Calculated properties

inward diffusion of B at the W(110) surface, 1.8 B atoms/nm², from its most stable site on the surface to that up to 2.15 Å deep by RPBE on rescaled rev-vdW-DF2 geometries (remark: not checked against measurements; a lower route may have been missed) => zero-point-exclusive overall barrier height 2.57 eV